DFT results

Formula & Space group & System & Theory & Remark & Result & experiment \\
\hline
AsS3Tl3 & R3m, rhombohedral & - & a search for surface states (r2SCAN+rVV10) & - & theoretical part of the energy gap E_g taken up by surface states 0.00 eV; theoretical energy by which filled surface states extend into the bandgap 0.00 eV; theoretical in-gap extent of unoccupied surface states below the bulk CBM 0.00 eV & - \\
K4O3Zn & Aea2, orthorhombic & - & DFT-r2SCAN & - & mean atomic volume 21.3 Å³ per atom & - \\
β-MgCl2 & P-3m1 & - & DD-RSH-CAM & - & theoretical bandgap energy 8.99 eV & MgCl2 (R-3m): band gap = 9.2 eV \\
H2N2Th (201) & Pnma, orthorhombic & - & r2SCAN+rVV10 & - & surface energy σ 0.74 J m-2 & - \\
GeNO2Sc & C2/m, monoclinic & - & DFT-HSE06 & - & net magnetic moment μ 0.00 μB per atom & - \\
Sr4Ca2Se3Cl6 & C2/m & - & r2SCAN+rVV10 & - & heat of formation -2.63 eV atom⁻¹ & - \\
Ac2HfTe5 & Pnma & - & DFT-r2SCAN & - & density 8.03 g/cc; formation energy ΔE_cp relative to the most competing phases 20 meV/atom; cohesion energy 4.65 eV atom⁻¹ & - \\
InTe2Zr (01-15) & R3m, rhombohedral & - & r2SCAN+rVV10 & - & surface energy σ 0.44 J m-2 & - \\
F5H4K & I41/a, tetragonal & - & r2SCAN+rVV10 & - & heat of formation -2.03 eV atom⁻¹ & - \\
A15 Nb3Os & Pm-3n, cubic & - & DFT-r2SCAN & - & net magnetic moment μ 0.00 μB per atom & - \\
InRuY & Pnma, orthorhombic & - & DFT-r2SCAN & - & heat of formation -0.42 eV atom⁻¹ & - \\
CaO8V2Zr & I-4m2, tetragonal & - & DFT-r2SCAN & - & donor level depth E_C − E_D (hydrogenic model) 90.98 meV; effective donor Bohr radius a_D 5.4 Å; ε_static (point-charge screening) 15.1 & - \\
Ga3Ta5 & I4/mcm, tetragonal & - & DFT-r2SCAN & - & density 13.91 g/cc; formation energy ΔE_cp relative to the most competing phases 18 meV/atom; cohesion energy 6.36 eV atom⁻¹; total density of states (TDOS) at E_F 0.52 per eV per atom & - \\
B6MoNb2 & P6/mmm, hexagonal & - & DFT-r2SCAN & the magnetic order is undecided & ferromagnetic stabilization energy relative to the lowest competing magnetic order -2 meV per magnetic atom & - \\
BiPd2Tm5 & I4/mcm, tetragonal & interstitial H atom (H_i) & DFT-r2SCAN & 4f moments left out & E_b of one added H atom 1.10 eV; volume occupied by a single inserted H atom 2.5 Å^3; difference in total cell magnetic moment (with minus without one interstitial H atom) 0.00 Bohr magnetons & - \\
Ga4O7Sr & C2/c, monoclinic & neutral O vacancy (VO), O-rich & DFT-r2SCAN & - & formation energy 3.98 eV & - \\